First-principles data

compound & space group & case & theory & remark & result \\
\hline
Ta3TiO8 & P2/m & - & MACE-MPA-0 (machine-learned potential) & - & formation energy -2.89 eV/atom \\
Zr4S5Se3 & - & 2D sheet, +1.6% in-plane biaxial strain & LDA & - & harmonic mean of the directional hole effective masses 0.210 m0 \\
Sn2RbCsBr6 & P4/mmm & +3% equibiaxial strain in (100) & r2SCAN & - & mean in-plane stress (negative in compression) 1.381 GPa \\
Co5Li2Si4O14 & P-1 & - & r2SCAN & - & net magnetization 0.12 μ_B/atom \\
trirutile zinc tantalate & - & - & MACE-MPA-0 (machine-learned potential) & - & lowest Γ-point phonon frequency excluding acoustic modes (imaginary reported as negative) 41.17 cm-1 \\
Hg2SSe & P3m1 & -1.5% biaxial strain in the (0001) plane & PBE & - & lowest Γ-point phonon frequency excluding acoustic modes (imaginary reported as negative) 21.85 cm-1 \\
Sn7Zr10 & P-31m & - & SCAN & - & DOS within ~0.4 eV of EF 0.611 states/eV per atom \\
Sn2Rb2O5 & P4/mmm & +1.2% axial strain in the [100] direction & LAK & - & DOS within ~0.2 eV of EF 0.049 states/eV per atom \\
VAsO5 & P-1 & +1% biaxial strain in the (001) plane & vdW-DF2 & - & electron effective mass 3.66 m0 \\
ZrPCl & P3m1 & -1.2% biaxial strain in the (0001) plane & r2SCAN+rVV10 & - & cell volume per atom 23.5 Å^3/atom \\
LaTiO3 (lanthanum titanium trioxide) & Pnma & constrained to the LaLuO3 lattice & LDA & - & DOS within ~0.4 eV of EF 0.538 states/eV per atom \\
Mo2RhPt & Pmm2 & +1.6% biaxial strain in the (100) plane & LDA & doubtful & mean carrier speed at the Fermi energy 4.116 10⁵ m/s \\